Computed values

At the r2SCAN level, the Rb2NiCl5(1 0 0) surface [I4mm, no. 107] (7.0 Å thick film) shows a magnetic moment of 0.12 μB/atom.